The reaction Si2H6 → SiH2(SiH3)* + H* on bare (100)-oriented Si surface reconstructed into a p(2×2) pattern of tilted dimers (cell footprint 1.18 nm²) was studied in r²SCAN+rVV10 (remark: this method missed its lab check on barriers; a lower path may exist), where its activation barrier (from the adsorbed state) equals 0.12 eV and its transition-state energy (relative to the separated reactants) equals -0.51 eV.